[HSE12] AcPtI, Br substituting for I in a sheet, 25% Br: computed width of the largest electronic gap close to EF = 1.042 eV, computed E_LUMO − E_HOMO = 1.042 eV